Computed values

Crystal; Space group; Case; Theory; Work function [eV]
yttrium germanide (YGe3); Cmcm, #63; (110) face, Y-terminated, with Ge beneath; r2SCAN; 3.1
(110)-oriented B2 VRu surface; Pm-3m, #221; VRu-terminated, with VRu beneath; r2SCAN; 4.8
(100)-oriented pyrite-type RhSe2 surface; Pa-3, #205; Se-terminated, with Rh beneath; r2SCAN; 4.8
NiGa5 intermetallic; I4/mcm, #140; (001) face, terminated by 2 Ga, with Ni beneath; r2SCAN; 4.3
TiCuB; Cmcm; (110) surface, ending in half a plane of Ti over Cu; r2SCAN; 3.6
Ca3Rh4Al12 intermetallic; P6_3/mmc, #194; (10-11) face, Al-terminated, with 4 Al beneath; r2SCAN; 3.9
V6SiSb; Pm-3; (110) surface, ending in V over SiSb; r2SCAN; 3.6
scandium sulfide (Sc3S2); R-3m, #166; (0001) face, Sc-terminated, with S, Sc and S beneath; r2SCAN; 4.0
manganese iron silicide (Mn3Fe2Si3); P6_3/mcm, #193; (10-11) face, Mn-terminated, with FeSi beneath; r2SCAN; 4.2
Sc4AgGaAl2 intermetallic; R-3m, #166; (10-11) face, terminated by a half-occupied layer of Al, with Sc and Ag beneath; r2SCAN; 3.5
FeAl3 intermetallic; P4_2/mnm, #136; (101) face, Al-terminated, with Al and Al beneath; r2SCAN; 3.8
Sr2PdCuGa4; Amm2; (010) surface, ending in Sr2PdCuGa4 over Sr2PdCuGa4; r2SCAN; 3.9
Fe3N2; Pbcm; (012) surface, ending in N (out of Fe2N2) over N (out of FeN), Fe, Fe, Fe (out of FeN) and Fe2N2; r2SCAN; 4.4
La2Y3Ni2; C2/m; (001) surface, ending in Y over Ni; r2SCAN; 3.1
titanium niobium gallium carbide (TiNbGaC); P-6m2, #187; (10-10) face, terminated by Ga (out of Nb2Ga), with 2 Ti (out of Ti2Ga) and 2 C beneath; r2SCAN; 4.0
(100)-oriented ordered La3GeTe1.5Se0.5 surface; C2/m, #12; La-terminated, with TeSe beneath; r2SCAN+rVV10; 2.5
ScPdPtGa intermetallic; F-43m, #216; (111) face, Pd-terminated, with Ga beneath; r2SCAN; 4.3
(101)-oriented NaV3(PO4)3 surface; Ima2, #46; O-terminated, with V and 2 O beneath; r2SCAN; 5.7
(100)-oriented HfTeSe surface; C2/m, #12; Te-terminated, with Se beneath; r2SCAN+rVV10; 5.0
zirconium gallium nitride (Zr3GaN); Cmcm, #63; (001) face, Zr-terminated, with N beneath; r2SCAN; 3.4
Y2Zn3Ge; Fmmm; (001) surface, ending in ZnGe over 2 Zn; r2SCAN; 4.4
yttrium aluminum silicide (YAlSi); Cmcm, #63; (001) face, terminated by a half-occupied layer of Al, with YSi beneath; r2SCAN; 4.0
MnSn3 intermetallic; Cmce, #64; (001) face, terminated by a half-occupied layer of Sn, with 2 Mn beneath; r2SCAN; 4.0
FeGeAsO; P4/nmm; (001) surface, ending in As over 2 Ge; r2SCAN+rVV10; 3.8
(021)-oriented CrB-type HfPt surface; -; Pt-terminated, with Hf beneath; r2SCAN; 3.7
La6P2Se3S; C2/m; (001) surface, ending in La over Se, La, P, La, Se, La and P; r2SCAN+rVV10; 3.0
Mn2VAl; Fm-3m; (100) surface, ending in 2 Mn over VAl; r2SCAN; 3.7
manganese iron silicide (MnFeSi2); P2_1, #4; (001) face, MnSi-terminated, with MnSi beneath; r2SCAN; 4.3
manganese iron germanide (MnFe2Ge2); Pmma, #51; (100) face, terminated by a half-occupied layer of MnFe, with FeGe2 beneath; r2SCAN; 3.9
L12 ZrPt3; Pm-3m; (111) surface, ending in ZrPt3 over ZrPt3; r2SCAN; 5.0
strontium palladium phosphide (SrPdP); P6_3/mmc, #194; (0001) face, terminated by a half-occupied layer of Sr, with PdP beneath; r2SCAN; 1.7
(10-11)-oriented shandite-type Ni3In2S2 surface; -; terminated by a half-occupied layer of NiIn, with S beneath; r2SCAN; 4.7